Compound  Space group  Method  Atomic volume [A^3/atom]
SnGeSi  C2/m, no. 12  PET-OMat-S (machine-learned potential)  26.4
elpasolite Cs2NaScF6  -  SevenNet-l3i5+D3(BJ) (machine-learned potential)  17.5
Mg5Ag2Zn5  Pm  PBEsol  17.6
Bi3SbTe6  Cm, no. 8  PBE+D3(BJ)  33.1